First-principles data

[r2SCAN+rVV10] Si₀.₅Ge₀.₅(100)-2×1 capped with one F per dimer atom, etch step F(g) → F (on the site's own Si), with the surface's Ge-Si (the named bond) parted (the first reaction of F• near the Si-Ge back bond of (*Ge)2SiF2; once the site has reacted with 1 F2), Si site with initial d(Si–F) = 1.58, 1.59 Å and d(Si–Ge) = 2.37, 2.37 Å, 1.22 nm² supercell (remark: this method missed its lab check on barriers; another bond may react more easily; no saddle was found; one random arrangement of the alloy; semilocal DFT tends to lower or remove radicals' barriers): activation barrier (from the start of the path) = 0.00 eV
[rev-vdW-DF2//r2SCAN+rVV10] 2×1-reconstructed Si(100) with both atoms of each dimer terminated by one H apiece, reaction MoOF4 → MoOF3* + F* (opening one of the surface's Si-Si bonds), surface cell area 1.18 nm² (remark: r2SCAN+rVV10 missed its lab check on barriers; a lower path may exist; a spin crossing wasn't calculated; a structure isn't fully relaxed; an electron probably moves on adsorption): activation barrier (from the adsorbed state) = 1.24 eV
[RPBE//r2SCAN+rVV10] amorphous SiO2 with 4.1 OH per nm², etch step (*O)3Si(OH) + HF(g) → (*O)2SiF(OH) + *OH (HF breaking the Si-O back bond, with a neighbouring group of the surface as the proton's relay), at a site where one Si atom starts bonded to O at 1.60, O at 1.63, O at 1.64, O at 1.64 Å, 1.45 nm² cell (remark: r2SCAN+rVV10 missed its lab check on barriers; a higher saddle may lie on the way; a lower path may exist; one patch of a glass that a learned potential made; one site of one small amorphous model; the saddle covers only a later part of the step; the surface is metastable, as it has a lower form): activation barrier (from the adsorbed state) = 2.54 eV, transition-state energy (relative to the separated reactants) = 2.27 eV
[ωB97M-V//r2SCAN+rVV10] β-Si₃N₄(0001) substrate with reactive-site densities of 6.0 NH₂/nm² and 6.0 NH/nm², reaction N-H* + Hf(NMe2)4 → N-Hf(NMe2)3* + HNMe2 (first ligand exchange), 1.50 nm² supercell (remark: r2SCAN+rVV10 missed its lab check on barriers): activation barrier (from the adsorbed state) = 0.85 eV, transition-state energy (relative to the separated reactants) = -0.11 eV, reverse barrier (from the adsorbed products) = 0.79 eV, overall barrier (largest rise from any state to a later one, desorption included) = 0.85 eV
[ωB97M-V//r2SCAN+rVV10] hydroxylated β-Ga2O3(010), with 5.8 terminal OH and 5.8 bridging OH per nm², reaction O-H* + (O)2GaMe* → (O)3Ga* + CH4 (later ligand exchange; following O-H* + GaMe3 → O-GaMe2* + CH4 and then O-H* + O-GaMe2* → (O)2GaMe* + CH4; the grafted Ga is bonded to two O and two OH of the surface), 1.37 nm² cell (remark: r2SCAN+rVV10 missed its lab check on barriers): activation barrier = 1.75 eV, reverse barrier (from the adsorbed products) = 1.34 eV
[HSE06-D3(BJ)//r2SCAN+rVV10] fluorinated monoclinic ZrO2(-111), with 18.0 F per nm², ligand transfer F* + SiHCl(CH3)2 → Cl* + SiHF(CH3)2, which hands Cl to a top Zr atom (originally bonded to 5 F and 3 O), 1.33 nm² cell (remark: r2SCAN+rVV10 missed its lab check on barriers; a lower path may exist; the starting site has a lower form; the surface is metastable, as it has a lower form): activation barrier (from the adsorbed state) = 1.63 eV, transition-state energy (relative to the separated reactants) = 0.85 eV, reverse barrier (from the adsorbed products) = 0.59 eV
[RPBE//r2SCAN+rVV10] clean GaAs(111)A-2×2, reaction CBr4(g) → CBr3* + Br* (dissociative adsorption; CBr3 goes to the As atom and Br to the Ga atom) at two bonded surface atoms (bare Ga and bare As), 1.66 nm² cell (remark: r2SCAN+rVV10 missed its lab check on barriers): activation barrier (from the adsorbed state) = 0.16 eV, transition-state energy (relative to the separated reactants) = 0.45 eV, overall barrier (largest rise from any state to a later one) = 0.45 eV
[optB88-vdW//r2SCAN+rVV10] bare Co(0001) surface, reaction HfCl4 → HfCl3* + Cl*, surface cell area 0.84 nm² (remark: r2SCAN+rVV10 missed its lab check on barriers): activation barrier (from the adsorbed state) = 0.10 eV, transition-state energy (relative to the separated reactants) = -1.75 eV
[ωB97M-V//r2SCAN+rVV10] adsorbate-free AlAs(110), reaction AsH3(g) → AsH2* + H* (dissociative adsorption; AsH2 goes to the Al atom and H to the As atom) at two bonded surface atoms (bare Al and bare As), 1.36 nm² supercell (remark: r2SCAN+rVV10 missed its lab check on barriers; a higher saddle may lie on the way): activation barrier (from the adsorbed state) = 1.44 eV, transition-state energy (relative to the separated reactants) = 0.61 eV, reverse barrier = 0.89 eV
[r2SCAN+rVV10] bare Cu(111), reaction Zr(NMe2)4 → C8H23N4Zr* + H* (by C-H scission; Zr(NMe2)4 = tetrakis(dimethylamido)zirconium), 0.88 nm² cell (remark: this method missed its lab check on barriers; crowded by its periodic images): activation barrier (from the adsorbed state) = 0.86 eV, transition-state energy (relative to the separated reactants) = -1.21 eV
[ωB97M-V//r2SCAN+rVV10] amorphous Al2O3 with 7.2 OH per nm², carrying the product of O-H* + MoOCl4 → O-MoOCl3* + HCl, reaction MoOCl3* + H2 → MoHOCl2* + HCl, 1.11 nm² cell (remark: not checked against measurements; one patch of a glass that a learned potential made; the slab has a lower form): activation barrier (from the adsorbed state) = 1.12 eV, transition-state energy (relative to the separated reactants) = 0.97 eV, reaction energy (from the separated reactants to the adsorbed products) = 0.52 eV, reaction energy (from the separated reactants to the separated products) = 0.74 eV, desorption energy of the gaseous product = 0.22 eV
[ωB97M-V//r2SCAN+rVV10] clean a-HfO₂, etch step CH2F2(g) → CH2F (on 1 Hf and 1 O) + F (on 1 Hf) (CH2F2 breaking its C-F bond), 1.19 nm² supercell (remark: not checked against measurements; one patch of a glass that a learned potential made): activation barrier (from the adsorbed state) = 0.79 eV, transition-state energy (relative to the separated reactants) = -0.19 eV, reverse barrier = 2.91 eV